[r2SCAN+rVV10 + harmonic transition-state theory on rescaled r2SCAN geometries and vibrations] titanium boride (TiB₂) (P6/mmm, hexagonal), oxygen interstitial migration, in the slowest direction, along [001] (remark: not checked against measurements; most of the impurity would be trapped at vacancies, so a measured diffusivity would be lower): common logarithm of the diffusion constant in m² s⁻¹ at 100 °C = -20.3, common logarithm of the diffusion constant in m² s⁻¹ at 400 °C = -13.7, common logarithm of the diffusion constant in m² s⁻¹ at 800 °C = -10.7, effective activation energy of diffusivity, −k_B d(ln D)/d(1/T), at 400 °C = 1.08 eV, log10 of the diffusion pre-exponential factor D_0 (m²/s) at 400 °C = -5.6
[r2SCAN + harmonic transition-state theory] additional H atom in a-WN, mean over cells, no tunneling (remark: not checked against measurements; for H in metallic glasses such barriers are mostly above the measured ones; a learned potential made the glass; may be off by several orders of magnitude): decadic logarithm of the 25 °C diffusion constant in m²/s = -31.9, decadic logarithm of the 100 °C diffusion constant in m²/s = -26.8, decadic logarithm of the 400 °C diffusion constant in m²/s = -17.6